Calculated properties

an extra Ca atom in amorphous ZrO2, charge +2, mean over cells' lowest sites by DFT-r2SCAN (remark: a learned potential made the glass) => q_Bader(Ca) 1.56 e, net spin moment 0.0 μ_B